TiSnS3Se (P3m1, #156) was studied in PBE0, where its calculated max. energy gap near E_F equals 1.288 eV and its calculated HOMO-LUMO gap equals 1.288 eV.

Mg substituting for Si (next to 1 Ge and 3 Si) in GeSi3 (P3m1, #156) (site fraction 1/27) was studied in GGA-PBE, where its calculated max. energy gap near E_F equals 0.289 eV and its calculated HOMO-LUMO gap equals 0.000 eV.

HfSSe (P3m1, #156) was studied in PBE0@PBE, where its calculated max. energy gap near E_F equals 1.627 eV and its calculated HOMO-LUMO gap equals 1.627 eV.

When undoped SiC (2H, P63mc) is measured, the band gap is 3.2 eV. Within DFT-LDA, N substituting for C in 2H-silicon carbide (P63mc, #186) (site fraction 1/18) is found to have a calculated max. energy gap near E_F of 2.376 eV and a calculated HOMO-LUMO gap of 0.000 eV.